Compound; System; Theory; Remark; Result
gaseous TaHF; name: fluorohydridotantalum; ωB97M-V//ωB97X-D3(BJ); -; "Ta 6s share of the extra electron's orbital in the relaxed anion 59 %; Ta 5d share of the extra electron's orbital in the relaxed anion 30 %; share of the extra electron's orbital in the relaxed anion that lies outside the free atoms' occupied shells 8 %; root-mean-square radius of the extra electron's orbital in the relaxed anion 2.2 Å"
gaseous TaI2; name: tantalum diiodide; ωB97M-V//ωB97X-D3(BJ); a ground state's spin is unsure; "Ta 6s share of the extra electron's orbital in the relaxed anion 53 %; Ta 5d share of the extra electron's orbital in the relaxed anion 44 %; root-mean-square radius of the extra electron's orbital in the relaxed anion 2.0 Å"
gaseous TaCl(NMe2); name: chloro(dimethylamido)tantalum; ωB97M-V//ωB97X-D3(BJ); a ground state's spin is unsure; "Ta 6s share of the extra electron's orbital in the relaxed anion 62 %; Ta 5d share of the extra electron's orbital in the relaxed anion 29 %; share of the extra electron's orbital in the relaxed anion that lies outside the free atoms' occupied shells 7 %; root-mean-square radius of the extra electron's orbital in the relaxed anion 2.3 Å"
gaseous TaCl(OEt); name: chloro(ethoxo)tantalum; ωB97M-V//ωB97X-D3(BJ); a ground state's spin is unsure; "Ta 6s share of the extra electron's orbital in the relaxed anion 65 %; Ta 5d share of the extra electron's orbital in the relaxed anion 28 %; share of the extra electron's orbital in the relaxed anion that lies outside the free atoms' occupied shells 6 %; root-mean-square radius of the extra electron's orbital in the relaxed anion 2.2 Å"